First-principles data

Within rMS-RPBEl, P incorporated on the O sublattice (PO) (3-fold site) in orthorhombic-II HfO2 (1 in 16) is found to have a net spin magnetic moment per cell of 0.998 μ_B and a highest spin magnetic moment among all atomic sites of 0.278 μ_B.